First-principles data

[r2SCAN] Mn4Cu2Ga2N [P4/mmm]: shortest Mn–N bond length = 1.95 Å, shortest Cu–Ga bond length = 2.60 Å